Simulation summary

Compound; Symmetry; Theory; Remark; Result
HfAu3; Pmmn; r2SCAN; -; "elongation of the equilibrium shape 1.1; flatness of the equilibrium shape 1.14; share of the equilibrium shape on its main form of face 28 %; mean surface energy of the equilibrium shape 1.36 J/m²; formation energy of a 5 nm particle -0.312 eV per atom; sphericity of the equilibrium shape 0.95"
Sr4IrO6; R-3c; r2SCAN; -; "elongation of the equilibrium shape 1.5; flatness of the equilibrium shape 1; share of the equilibrium shape on its main form of face 50 %; mean surface energy of the equilibrium shape 1.051 J/m²; formation energy of a 5 nm particle -2.376 eV per atom; sphericity of the equilibrium shape 0.93"
post-perovskite CaIrO3; -; r2SCAN; -; "elongation of the equilibrium shape 1.12; flatness of the equilibrium shape 1.1; mean surface energy of the equilibrium shape 1.384 J/m²; formation energy of a 5 nm particle -1.767 eV per atom"
Sc2Sb; P4/nmm; r2SCAN+rVV10; -; "elongation of the equilibrium shape 1; flatness of the equilibrium shape 1.13; mean surface energy of the equilibrium shape 1.17 J/m²; formation energy of a 5 nm particle -0.695 eV per atom; sphericity of the equilibrium shape 0.91"
HfGeO4; I4_1/a; r2SCAN+rVV10; -; "elongation of the equilibrium shape 1; flatness of the equilibrium shape 1.25; share of the equilibrium shape on its main form of face 21 %; mean surface energy of the equilibrium shape 1.792 J/m²; formation energy of a 5 nm particle -2.759 eV per atom; sphericity of the equilibrium shape 0.95"
Sc3SbTe2; Immm; r2SCAN; -; "elongation of the equilibrium shape 1; flatness of the equilibrium shape 1.002; mean surface energy of the equilibrium shape 0.44 J/m²; formation energy of a 5 nm particle -1.148 eV per atom; sphericity of the equilibrium shape 0.81"
Sc3Pt2In3; P-62m; r2SCAN; -; "elongation of the equilibrium shape 1; flatness of the equilibrium shape 1.061; share of the equilibrium shape on its main form of face 53 %; mean surface energy of the equilibrium shape 1.27 J/m²; formation energy of a 5 nm particle -0.757 eV per atom; sphericity of the equilibrium shape 0.95"
Mn; I-43m; r2SCAN; -; "elongation of the equilibrium shape 1; flatness of the equilibrium shape 1; mean surface energy of the equilibrium shape 1.579 J/m²; formation energy of a 5 nm particle 0.291 eV per atom; sphericity of the equilibrium shape 0.98"
rhombohedral Zn2GeO4; -; r2SCAN; with most of the surface rearranged; "elongation of the equilibrium shape 1.18; flatness of the equilibrium shape 1; share of the equilibrium shape on its main form of face 38 %; mean surface energy of the equilibrium shape 1.08 J/m²; formation energy of a 5 nm particle -1.631 eV per atom; sphericity of the equilibrium shape 0.94"
Ba2N; R-3m; r2SCAN+rVV10; -; "elongation of the equilibrium shape 1; flatness of the equilibrium shape 1.01; mean surface energy of the equilibrium shape 0.35 J/m²; formation energy of a 5 nm particle -0.536 eV per atom"
CuGeSiP3; Cm; r2SCAN+rVV10; -; "elongation of the equilibrium shape 1.11; flatness of the equilibrium shape 1.023; share of the equilibrium shape on its main form of face 19 %; mean surface energy of the equilibrium shape 1.07 J/m²; formation energy of a 5 nm particle -0.044 eV per atom; sphericity of the equilibrium shape 0.95"
stannite Cu2CdSiTe4; I-42m; optB86b-vdW; -; "elongation of the equilibrium shape 1; flatness of the equilibrium shape 1.26; share of the equilibrium shape on its main form of face 36 %; mean surface energy of the equilibrium shape 0.50 J/m²; formation energy of a 5 nm particle -0.010 eV per atom; sphericity of the equilibrium shape 0.95"
Sc2PtSi3; Fmmm; r2SCAN; -; "elongation of the equilibrium shape 1.01; flatness of the equilibrium shape 1.06; mean surface energy of the equilibrium shape 1.225 J/m²; formation energy of a 5 nm particle -0.747 eV per atom; sphericity of the equilibrium shape 0.92"
Tl3VSe4; I-43m; r2SCAN+rVV10; -; "elongation of the equilibrium shape 1; flatness of the equilibrium shape 1; mean surface energy of the equilibrium shape 0.282 J/m²; formation energy of a 5 nm particle -0.566 eV per atom; sphericity of the equilibrium shape 0.93"
Ti5Sn3; P63/mcm; r2SCAN; -; "elongation of the equilibrium shape 1; flatness of the equilibrium shape 1.135; share of the equilibrium shape on its main form of face 25 %; mean surface energy of the equilibrium shape 1.59 J/m²; formation energy of a 5 nm particle -0.153 eV per atom; sphericity of the equilibrium shape 0.96"
Sc2SiAs; Cmcm; r2SCAN; -; "elongation of the equilibrium shape 1.06; flatness of the equilibrium shape 1.13; share of the equilibrium shape on its main form of face 67 %; mean surface energy of the equilibrium shape 0.90 J/m²; formation energy of a 5 nm particle -1.043 eV per atom; sphericity of the equilibrium shape 0.83"